First-principles data

PBE+D3(BJ) gives a neutral B-on-As antisite in B6As (R-3m) (28-atom cell, As-rich) (remark: doubtful: it includes the strain energy of another functional's geometry) a ΔEf of 4.26 eV.
PBEsol predicts that BiSrBa (No. 44) has a length of lattice vector a of 5.131 Å, a unit cell dimension b of 5.180 Å, a c lattice constant of 18.39 Å, a D_calc of 5.896 g/cc, a mean NN distance of 3.478 Å and a smallest interatomic separation of 3.439 Å.
LDA predicts that a (110) thin film of CoGa (about 12 Å thick, with Hf for the outermost Ga) has a workfunction of 4.38 eV.
PBEsol predicts that the (110) chalcopyrite SnZnAs2 surface (4.1 Å film) has a valence band maximum below the vacuum level of 5.13 eV.
PBE predicts that the (110) surface of AlN (F-43m) (4.6 Å film) has an electron affinity χ of 3.56 eV. Measurements on AlN (wurtzite, P63mc) find an electron affinity of 1.9 eV (298 K).
LAK gives Hf at the Ta position in AlB2-type TaB2 (under +0.75% of biaxial strain in the (0001) plane, 1 in 8) a density of states within about 0.4 eV of the Fermi energy of 0.302 states/eV per atom.
PBEsol predicts that the (110) surface of Fe2PtPd (Pmmm) (8.7 Å film) has a mean NN distance of 2.594 Å, a film thickness (nucleus to nucleus) of 6.507 Å and a smallest interatomic separation of 2.583 Å.
HSE06 predicts that Pb at the Y position in Ga2InYN4 (No. 82) (1 in 4) (remark: doubtful) has a calculated largest spacing between adjacent energy levels near the Fermi level of 1.177 eV, a total spin moment per cell of 0.500 μB and a maximum local spin moment of 0.078 μB.
PBEsol predicts that a neutral Ga-on-Al antisite (site 3 of 3) in Al3Ga2InN6 (No. 156) (36-atom cell, from the pure elements) has a ΔEf of 1.75 eV.
PBEsol predicts that the (100) TiHf5C6 surface (No. 12) (14.5 Å film) has a calculated E_gap of 0.00 eV.
r2SCAN gives the (11-20) Zn3MgS2Se2 surface (No. 156) (10.0 Å film) a valence band maximum below the vacuum level of 6.15 eV.
PBE predicts that the (010) Ga4PAs2Sb surface (No. 8) (4.1 Å film) has a valence band maximum below the vacuum level of 5.17 eV.
PBE+D3(BJ) predicts that a 2D sheet of 1T-PtSe2 (No. 164) (2 layers) has an energy of cleavage of 0.70 J/m2.
PBE predicts that the (100) AlAg surface (No. 10) (8.6 Å film) has an E_surf of 0.90 J/m2.
PBE+D3(BJ) gives a 2D sheet of 3R-NbS2 (No. 160) (3 layers) a mean NN distance of 2.466 Å, a vertical height h between the lowest and highest atoms of 14.99 Å and a mean interlayer spacing ⟨d⟩ of 5.926 Å.
HSE06@PBE gives the (11-20) GeSnSSe surface (No. 160) (8.0 Å film) a calculated lowest direct band-gap energy E_dir of 1.628 eV.
PBE+D3(BJ) predicts that a 2D sheet of SnSSe (No. 12) (3 layers) (remark: doubtful) has a conduction-band effective mass of 0.37 m_0.
SevenNet-l3i5 (machine-learned potential) gives Sb at the Si position in Ge3Si3N8 (No. 174) (1 in 6) a substitutional energy of 4.97 eV.
PBEsol gives a neutral missing vanadium atom in V2H (No. 141) (24-atom cell) a density of states within about 0.4 eV of the Fermi energy of 0.766 states/eV per atom.
SevenNet-0 (machine-learned potential) gives HfSrTe6 (No. 38) (remark: doubtful: it includes the strain energy of another functional's geometry) an E_form of -0.68 eV atom⁻¹.
SCAN gives a neutral P vacancy (site 2 of 2) in Al4P3As (Amm2) (under -1.2% of biaxial strain in the (001) plane, 32-atom cell, from the pure elements) (remark: doubtful: it includes the strain energy of another functional's geometry) a ΔEf of 4.40 eV.
PBEsol predicts that Li2AlGaC2 (P-4m2) has a maximum phonon frequency at Γ (simulation cell) of 650.6 cm⁻¹ and a mixing energy relative to LiGaC and LiAlC in the F-43m structure of 1.491 meV per atom.
LDA gives the (100) orthorhombic CoP surface (10.0 Å film) (remark: doubtful: it includes the strain energy of another functional's geometry) an E_surf of 2.68 J/m2.
MACE-MPA-0 (machine-learned potential) gives NbMnC2 (No. 194) an E_form of -0.02 eV atom⁻¹.
PBEsol predicts that L12 MnPt3 (Pm-3m) has a magnetic moment per atom of 1.07 Bohr magnetons per atom. As measured, it has a saturation moment per atom of 1.03 μB (Cu3Au type, 77 K).
LDA predicts that Cu at the Cd position in ZnCdMg2O4 (No. 160) (1 in 4) (remark: doubtful) has a total spin moment per cell of 0.000 μB and a maximum local spin moment of 0.000 μB.
PBEsol predicts that the (110) ZnNiMn2 surface (No. 123) (6.1 Å film) has a workfunction of 4.61 eV.
PET-OMAD-S (machine-learned potential) predicts that Sc3ZrB2C4 (No. 38) has a mean atomic volume of 11.5 Å³/atom.
WC predicts that orthorhombic InS (remark: doubtful: it includes the strain energy of another functional's geometry) has an E_form of -0.54 eV atom⁻¹. Experiment gives it a formation enthalpy of -140.6 kJ/mol (298 K).
PBE predicts that the (100) zircon-type VLaO4 surface (3.8 Å film) has an E_surf of 0.46 J/m2.
r2SCAN predicts that the (100) AlY2Si2 surface (No. 71) (10.2 Å film) has a calculated E_gap of 0.00 eV.
r2SCAN gives the (100) GaIn2As3 surface (No. 119) (6.3 Å film) a valence band maximum below the vacuum level of 5.08 eV.